1. Al(CH3)3(ads) on Mo(110): rev-vdW-DF2 (remark: some starts fell apart, so it may be short-lived) shortest bond from adsorbate Al to surface Mo 2.69 Å, shortest bond from adsorbate C to surface Mo 2.58 Å, longest Al-C bond length within the adsorbate 2.02 Å